DFT results

Q: What does WC give for HfTi2GeO8 (P2/m) (remark: doubtful: it includes the strain energy of another functional's geometry)?
A: The ΔEf is -2.9 eV atom⁻¹.

Task: estimate the DFT-PBEsol result for ZrWSn2Se6S2 (C2/m).
Answer: ΔEf -0.6 eV atom⁻¹

Task: estimate the BEEF-vdW result for AgAuN4Te2 (P-1).
Answer: ΔEf 0.0 eV atom⁻¹

Q: What does r2SCAN+D3(BJ)+SOC give for Ti2TaRe3 (P3m1)?
A: The ΔEf is -0.4 eV atom⁻¹.

Task: estimate the DFT-PBEsol result for LiAuC2 (P-6m2).
Answer: ΔEf 0.3 eV atom⁻¹

Task: estimate the DFT-PBEsol result for FeCuS (P4/nmm).
Answer: ΔEf -0.2 eV atom⁻¹

Task: estimate the SevenNet-0 (machine-learned potential) result for SnGe4S2Te3 (Cm) (remark: doubtful: it relaxed to a cell whose proportions differ from the given one's by over 8%).
Answer: ΔEf -0.2 eV atom⁻¹

Q: What does rev-vdW-DF2 give for Re3Ru5 (P-6m2) (remark: doubtful: it includes the strain energy of another functional's geometry)?
A: The ΔEf is -0.1 eV atom⁻¹.

Task: estimate the DFT-PBEsol result for BaMgCu2Al2 (P-3m1).
Answer: ΔEf -0.2 eV atom⁻¹

Q: What does DFT (LDA) give for Hf3TaCN3 (Pm-3m)?
A: The ΔEf is -1.7 eV atom⁻¹.

Q: What does DFT (LDA) give for Ti4ZnCoN2 (Amm2) (remark: doubtful: it includes the strain energy of another functional's geometry)?
A: The ΔEf is -1.3 eV atom⁻¹.

Q: What does BEEF-vdW give for Ti3Pd5 (P4/mmm)?
A: The ΔEf is -0.6 eV atom⁻¹.

Task: estimate the DFT (r2SCAN) result for YMn2Si2 (I4/mmm) (remark: doubtful).
Answer: ΔEf -0.6 eV atom⁻¹

Task: estimate the DFT (r2SCAN) result for Na3F2Cl (P-3m1).
Answer: ΔEf -2.6 eV atom⁻¹

Q: What does DFT-PBEsol give for Zn2SnTe3Se (Cm)?
A: The ΔEf is -0.3 eV atom⁻¹.

Task: estimate the DFT (r2SCAN) result for ZnZrRuRh (F-43m).
Answer: ΔEf -0.6 eV atom⁻¹

Task: estimate the DFT (r2SCAN) result for BAl3N2As2 (P3m1).
Answer: ΔEf -0.1 eV atom⁻¹

Task: estimate the vdW-DF2 result for InAl3Sb2As2 (R3m).
Answer: ΔEf -0.4 eV atom⁻¹

Task: estimate the DFT-PBEsol result for Nb3VNi4 (I4mm).
Answer: ΔEf -0.1 eV atom⁻¹

Task: estimate the DFT (LDA) result for NbS2Cl2 (C2/m) (remark: doubtful: it includes the strain energy of another functional's geometry).
Answer: ΔEf -1.2 eV atom⁻¹

Q: What does hybrid DFT (HSE06) give for Mg2ScZrAu2Cu2 (P-4m2) (remark: doubtful: it includes the strain energy of another functional's geometry)?
A: The ΔEf is -0.5 eV atom⁻¹.

Q: What does hybrid DFT (HSE06) give for SrPd2Au4 (I4/mmm) (remark: doubtful: it includes the strain energy of another functional's geometry)?
A: The ΔEf is -0.4 eV atom⁻¹.

Q: What does rVV10 give for Ga3AlP3N (Pmm2) (remark: doubtful: it includes the strain energy of another functional's geometry)?
A: The ΔEf is -0.4 eV atom⁻¹.

Q: What does AM05 give for Ga5P2As2Sb (Imm2) (remark: doubtful: it includes the strain energy of another functional's geometry)?
A: The ΔEf is -0.3 eV atom⁻¹.

Task: estimate the DFT (r2SCAN) result for GaAlBAs3 (Imm2).
Answer: ΔEf -0.2 eV atom⁻¹

Q: What does PET-OMAD-S (machine-learned potential) give for PtCu2Al4 (Cmmm)?
A: The ΔEf is -0.5 eV atom⁻¹.

Task: estimate the MACE-MPA-0 (machine-learned potential) result for BaCuSnGe2 (I4mm).
Answer: ΔEf -0.3 eV atom⁻¹

Q: What does hybrid DFT (HSE06) give for Zr6C2B (P-31m)?
A: The ΔEf is -0.6 eV atom⁻¹.

Task: estimate the DFT (r2SCAN) result for Ba2In2AgAuSe2Te4 (Amm2) (remark: doubtful: it includes the strain energy of another functional's geometry).
Answer: ΔEf -0.9 eV atom⁻¹

Task: estimate the DFT (r2SCAN) result for Ta3PtN (Pmmm).
Answer: ΔEf -0.7 eV atom⁻¹

Task: estimate the r2SCAN+D3(BJ) result for CaAl2SnO6 (R3).
Answer: ΔEf -2.9 eV atom⁻¹

Task: estimate the DFT (LDA) result for Zr4Au (I4/mmm) (remark: doubtful: it includes the strain energy of another functional's geometry).
Answer: ΔEf -0.2 eV atom⁻¹